Sr2Y2O5 (P21/m) was studied in DFT (r2SCAN), where its calculated density equals 5.24 g cm⁻³, its E_hull (compound itself excluded from the hull) equals 29 meV/atom and its atomisation energy per atom equals 6.35 eV per atom. Sr2ZnSiS5 (P21/c, monoclinic) was studied in DFT (r2SCAN), where its calculated density equals 3.34 g cm⁻³, its E_hull (compound itself excluded from the hull) equals 91 meV/atom and its atomisation energy per atom equals 4.27 eV per atom. Pd2SeS (P42/mcm, tetragonal) (non-spin-polarized) was studied in r2SCAN+rVV10, where its calculated density equals 6.71 g cm⁻³, its atomisation energy per atom equals 4.05 eV per atom and its DOS at E_F equals 0.146 per eV per atom. In3O5 (P1, triclinic) was studied in DFT (r2SCAN), where its calculated density equals 6.63 g cm⁻³, its E_hull (compound itself excluded from the hull) equals 113 meV/atom and its atomisation energy per atom equals 4.30 eV per atom. Within DFT (r2SCAN), FrDy2AlO5 (P21/c, monoclinic) is found to have a calculated density of 6.91 g cm⁻³ and an E_hull (compound itself excluded from the hull) of 63 meV/atom. Within DFT (r2SCAN), AlSbF8 (C2/c, monoclinic) is found to have a calculated density of 3.26 g cm⁻³, an E_hull (compound itself excluded from the hull) of 38 meV/atom and an atomisation energy per atom of 4.27 eV per atom. Bi3GaSe6 (C2/m, monoclinic) was studied in r2SCAN+rVV10, where its calculated density equals 6.74 g cm⁻³ and its atomisation energy per atom equals 3.16 eV per atom. Nd2Tb4O8(O2) (P21/c, monoclinic) was studied in DFT (r2SCAN), where its calculated density equals 7.46 g cm⁻³ and its E_hull (compound itself excluded from the hull) equals 36 meV/atom. Mn3CrTe6 (P-31c, trigonal) was studied in DFT (r2SCAN), where its calculated density equals 6.19 g cm⁻³, its E_hull (compound itself excluded from the hull) equals 27 meV/atom, its atomisation energy per atom equals 3.14 eV per atom and its DOS at E_F equals 0.38 per eV per atom. Within DFT (r2SCAN), NaCdAs (P63mc, hexagonal) is found to have a calculated density of 5.26 g cm⁻³, an E_hull (compound itself excluded from the hull) of 22 meV/atom and an atomisation energy per atom of 2.16 eV per atom. Fe3Ni (P63/mmc) was studied in DFT (r2SCAN), where its calculated density equals 7.97 g cm⁻³, its E_hull (compound itself excluded from the hull) equals 119 meV/atom, its atomisation energy per atom equals 4.61 eV per atom and its DOS at E_F equals 0.79 per eV per atom. Within DFT (r2SCAN), Co5Pd3 (Cmmm, orthorhombic) is found to have a calculated density of 9.85 g cm⁻³, an E_hull (compound itself excluded from the hull) of 151 meV/atom, an atomisation energy per atom of 4.35 eV per atom and a DOS at E_F of 0.92 per eV per atom. Sc2O3 (scandium oxide) (Pnma, orthorhombic) (non-spin-polarized) was studied in DFT (r2SCAN), where its calculated density equals 4.05 g cm⁻³ and its atomisation energy per atom equals 7.10 eV per atom. Measurements on Sc2O3 (Ia-3) find a density of 3.864 g/cm³ (powder, given as specific gravity) and a cohesive energy of 7.07 eV per atom (heats of formation). Within DFT (r2SCAN), Ni4BeSi7 (P-43m, cubic) is found to have a calculated density of 4.85 g cm⁻³, an E_hull (compound itself excluded from the hull) of -12 meV/atom, an atomisation energy per atom of 4.98 eV per atom and a DOS at E_F of 0.16 per eV per atom. Within DFT (r2SCAN), V3S4 (trivanadium tetrasulfide) (Pnnm, orthorhombic) is found to have a calculated density of 4.14 g cm⁻³, an E_hull (compound itself excluded from the hull) of 101 meV/atom and an atomisation energy per atom of 4.89 eV per atom. Within r2SCAN+rVV10, Ca6Mg3SiSb2N2 (P-3m1) is found to have a calculated density of 3.32 g cm⁻³, an E_hull (compound itself excluded from the hull) of 162 meV/atom and an atomisation energy per atom of 3.61 eV per atom.